Simulation summary

When trigonal Li2CeAgBi2 (P-3m1, No. 164) is calculated with r2SCAN shifted to the HSE06 gap, the calculated onset above band gap is 0.35 eV, the onset of direct absorption at 10 per μm is 0.96 eV, the direct absorption at 589 nm is 52 per μm and the efficiency of an ideal solar cell 0.5 μm thick by direct absorption is 7.3 %.